Simulation summary

Compound	Symmetry	Case	Method	Remark	Result
the gas-phase dissociation GeCl2(OH2)⁻ (in loosely held pieces) → GeCl(OH2) + Cl⁻	-	-	ωB97M-V//ωB97X-D3(BJ)	not checked against measurements	dissociation energy at 0 K 1.92 eV
reaction C2H4* → 2 CH2* on Mo/Si-terminated tetragonal MoSi2(110)	-	-	rev-vdW-DF2	-	C-C distance in the transition state (breaking bond) 2.26 Å; magnitude of the transition state's imaginary frequency (rigid slab) 305 cm-1; net Bader charge on the adsorbate in the transition state -1.33 e; zero-point correction to the forward barrier -0.08 eV
amorphous indium gallium zinc oxide (In:Ga:Zn = 1:2:1 in atomic ratio) with interstitial oxygen	-	at a site where it rests at charge 0 as a peroxide ion, with O bonded to Ga at 1.91 Å, Ga at 2.11 Å, and O bonded to Ga at 1.95 Å, Zn at 2.03 Å, Fermi level at the conduction band minimum, against ½O2	DD-PBE0	a learned potential made the glass; not checked against measurements, and a related check on crystals missed; a single hole may be bound too weakly; one site in one model; includes a lasting rearrangement of the glass	formation energy (charge -1) -0.07 eV
the gas-phase reaction Al(CH3CH(CH3)O)(CH3)2 + SiH(OSiH3)3 → AlH(CH3CH(CH3)O)(CH3) + Si(CH3)(OSiH3)3	-	second reactant: a molecular model of a hydride; surface modeled: silica	ωB97X-D3(BJ)	-	Al-H distance (new bond in the first product) 1.59 Å; Al-H Mayer bond order (new bond in the first product) 0.96; Hirshfeld charge on the Al in the first product 0.58 e; Si-C distance (new bond in the second product) 1.84 Å; Si-C Mayer bond order (new bond in the second product) 1.22; Hirshfeld charge on the Si at the reaction site in the second product 0.57 e
Al2O3 on In0.5Ga0.5As(001) with As termination	-	As dangling bond (backed by one Al, one Ga and one In) (charge +1; 0.9 Å into the In0.5Ga0.5As from the interface; nearest its centre are As at 0.0 Å, As at 2.5 Å and Ga at 2.6 Å) in a stack	PBEsol on HSE06 geometries	atoms' shifts narrowly missed their lab check; one small model of the interface; the alloy is an ordered stand-in; atoms move off their sites; the defect has rebonded away from its first site	initial-state O 1s binding-energy shift caused by the defect (one atom 3.1 Å from the defect's centre) 0.43 eV; initial-state O 1s binding-energy shift caused by the defect (mean over 2 atoms 3.4 Å from the defect's centre) 0.21 eV; initial-state O 1s binding-energy shift caused by the defect (one atom 3.6 Å from the defect's centre) 0.27 eV; initial-state Al 2p binding-energy shift caused by the defect (one atom 3.8 Å from the defect's centre) 0.34 eV; initial-state As 3d binding-energy shift caused by the defect (one atom 4.0 Å from the defect's centre, the 3rd highest in value of 3 sorts there) 0.05 eV; initial-state As 3d binding-energy shift caused by the defect (one atom 4.0 Å from the defect's centre, the 2nd highest in value of 3 sorts there) 0.15 eV
CuAl2	I4/mcm	Ti substitutional on Cu (Ti_Cu)	r²SCAN	-	Bader charge of Ti 0.60 e; magnetic moment of Ti 0.0 μB; relaxation volume 11.7 Å³; shortest Ti-Cu distance 2.43 Å; shortest Ti-Al distance 2.65 Å
TiN (100), bare	-	reaction [C6H3N3]H* + RuO4 → [C6H3N3]ORuO2(OH)* at a full inhibitor layer of benzotriazole (bound by benzotriazole → C6H4N3* + ½ H2; 5.0 per nm²), less one molecule per cell,, surface cell area 1.78 nm²	r2SCAN+rVV10	not checked against measurements; the adsorbed precursor is ionized, so this holds only at about one per cell	activation barrier (from the adsorbed state) 0.99 eV
low-density a-InGaZnO4 model with ρ = 5.24 g·cm⁻³	-	O atom (bonded to 1 In, 1 Ga and 1 Zn; 3.33 Å from the defect) at interstitial H (charge -1; as H on metal; nearest metals Zn at 1.7 Å, Zn at 1.8 Å, Ga at 3.3 Å, In at 3.5 Å and In at 3.6 Å)	r²SCAN	such values missed their lab check; a learned potential made the glass; usually not the lowest form at this charge; includes a lasting rearrangement of the glass	quadrupole coupling C_Q of ¹⁷O 4.89 MHz; field-gradient asymmetry η 0.56
gaseous Hf(NH2)4	-	name: tetraamidohafnium	B2GP-PLYP-D3(BJ)//ωB97X-D3(BJ)	not checked against measurements	vertical ionization energy 8.90 eV; adiabatic ionization energy 8.26 eV
wurtzite ZnO alloyed with Na and B at 4.17% and 4.17% of the cation sites, respectively	-	unstressed, disorder represented by a single Zn44Na2B2O48 quasirandom cell	r²SCAN	not checked against measurements	lattice constant a 3.213 Å; lattice constant c 5.184 Å
wurtzite GaN(0001) sandwiched between short-circuited Hf(0001) electrodes	-	8 cation planes thick, hcp Hf strained to fit the film, single domain	LDA on r2SCAN+rVV10 geometries	the same calculation in HSE06 missed its lab check; an interface reacted; in GaN, electron barriers came out too high and hole barriers too low	electron barrier (interface that the polarization points away from) 0.33 eV; electron barrier (interface that the polarization points toward) 1.46 eV; hole barrier (interface that the polarization points away from) 1.61 eV; hole barrier (interface that the polarization points toward) 0.48 eV
yttrium adatom on free-standing single-layer 1T-SnS2	-	-	HSE06	depends on the cell's size; not checked against measurements	formation energy when neutral (from hcp Y) -1.63 eV